DFT results

hybrid DFT (HSE06) gives CuAuGaAlTe4 (I-4) a formation energy from the elements of -0.42 eV atom⁻¹.
hybrid DFT (HSE06) predicts that monoclinic Be2B2PN5 (#5) has a formation energy from the elements of -1.09 eV atom⁻¹.